monoclinic Nd8Ti8O19Se9 (No. 6) by r²SCAN -> low-frequency dielectric constant 79
rhombohedral CuSc(CN2)2 (No. 166) by r2SCAN+D4 -> low-frequency dielectric constant 10
rhombohedral LiTaWO6 (No. 146) by r²SCAN -> low-frequency dielectric constant 42
monoclinic LaBr4O2(ClO2) (No. 7) by r2SCAN+rVV10 -> low-frequency dielectric constant 15
tetragonal LiSrN (No. 131) by r2SCAN+rVV10 -> low-frequency dielectric constant 12
monoclinic CuAuH2S2 (No. 13) by r2SCAN+D4 -> low-frequency dielectric constant 6
Bi2TeS2 (P3m1) by r²SCAN -> low-frequency dielectric constant 60
HfNI (Pmmn) by r2SCAN+D4 -> low-frequency dielectric constant 14
orthorhombic InBr (indium monobromide) (No. 63) by r2SCAN+rVV10 -> low-frequency dielectric constant 46 [experiment: static permittivity 34.7]
monoclinic TlLuZrF10 (No. 4) by r²SCAN -> low-frequency dielectric constant 7
rhombohedral KTlSb2Te4 (No. 166) by r2SCAN+rVV10 -> low-frequency dielectric constant 83
tetragonal La2TaON3 (No. 107) by r²SCAN -> low-frequency dielectric constant 75
monoclinic SiO2 (silicon dioxide) (No. 12) by r2SCAN+rVV10 -> low-frequency dielectric constant 4 [experiment: SiO2 (amorphous, fused silica): static permittivity 3.78]
orthorhombic Tl2BiBr5 (No. 62) by r2SCAN+rVV10 -> low-frequency dielectric constant 27
trigonal HfSeS (No. 156) by r2SCAN+rVV10 -> low-frequency dielectric constant 28 [experiment: HfSeS (CdI2 type, P-3m1): static permittivity 37 (in the basal plane, 298 K, infrared reflectance)]
tetragonal LiTmO2 (lithium thulium oxide) (No. 141) by r²SCAN -> low-frequency dielectric constant 21
In2S3 (R-3c) by r2SCAN+rVV10 -> low-frequency dielectric constant 18 [experiment: In2S3 (β, I41/amd): static permittivity 13.5 (300 K, n-type)]
trigonal CaTa2O6 (calcium metatantalate) (No. 162) by HSE -> low-frequency dielectric constant 19 [experiment: CaTa2O6 (phase not stated): static permittivity 21.2 (ceramic, microwave frequency)]
monoclinic Ho2ZnTiO6 (No. 14) by r²SCAN -> low-frequency dielectric constant 29
BaBeGeO4 (I-4) by r²SCAN -> low-frequency dielectric constant 9
Tl2BiIBr4 (Pnma) by r2SCAN+rVV10 -> low-frequency dielectric constant 31
cubic magnesium fluorozirconate by r²SCAN -> low-frequency dielectric constant 5
monoclinic Hg2Ge2O5 (No. 12) by HSE -> low-frequency dielectric constant 12
α-lanthanum metaborate by r2SCAN+rVV10 -> low-frequency dielectric constant 9